When Cu2SiO3 [Cmc21] is calculated with PBE, the softest optical mode frequency at q = 0 (negative if unstable) is 65.23 cm^-1.
When Cd2SSe [P-6m2] is calculated with PBEsol, the softest optical mode frequency at q = 0 (negative if unstable) is 59.73 cm^-1.
When hcp Al [P6_3/mmc] (shear strain of +4.5% between the [1-100] and [11-20] directions) is calculated with LDA, the softest optical mode frequency at q = 0 (negative if unstable) is 143.8 cm^-1.
When NbMo2CrN4 [P2/m] is calculated with PET-OMat-S (machine-learned potential), the softest optical mode frequency at q = 0 (negative if unstable) is -101.7 cm^-1.
We ran PBE+D3 on In2AlP2As [P3m1] and found that its softest optical mode frequency at q = 0 (negative if unstable) is 40.93 cm^-1.
We ran GFN1-xTB (tight binding) on InGaAlAs3 [P3m1] (uniaxial strain ∥ [11-20]: +0.75%) and found that its softest optical mode frequency at q = 0 (negative if unstable) is 13.68 cm^-1.
We ran SevenNet-0 (machine-learned potential) on RuIrPtNi [Pmmm] and found that its softest optical mode frequency at q = 0 (negative if unstable) is 39.16 cm^-1.
When TiW [Cmmm] (+3% uniaxial deformation along [010], cell otherwise fixed) is calculated with EAM (force field), the softest optical mode frequency at q = 0 (negative if unstable) is 76.60 cm^-1.
When CsCl-type RbBr (uniaxial strain ∥ [110]: +0.75%) is calculated with PBEsol, the softest optical mode frequency at q = 0 (negative if unstable) is 71.92 cm^-1.
When calcite-type CoCO3 (uniaxial strain ∥ [0001]: -1.5%) is calculated with PBE, the softest optical mode frequency at q = 0 (negative if unstable) is 162.5 cm^-1.
We ran MACE-MPA-0 (machine-learned potential) on ScBi2AlO6 [Imm2] and found that its softest optical mode frequency at q = 0 (negative if unstable) is -63.92 cm^-1.
When CaZrCo4Si4 [C2/m] is calculated with PET-OMat-S (machine-learned potential), the softest optical mode frequency at q = 0 (negative if unstable) is 132.8 cm^-1.